Computed values

r²SCAN run on non-crystalline Ga2O3, O atom (bonded to 3 Ga; 2.41 Å from the defect) at an O vacancy holding one H (charge -1; as H on metal; the missing O was bonded to 3 Ga; nearest metals Ga at 1.5 Å, Ga at 1.7 Å, Ga at 2.0 Å, Ga at 3.1 Å and Ga at 3.3 Å) (remark: such values missed their lab check; a learned potential made the glass; metals trap two of the electrons; the sign means little, as η is near 1) finished: ¹⁷O quadrupole coupling C_Q (eQV_zz/h) = 4.10 MHz, electric field gradient asymmetry parameter = 0.90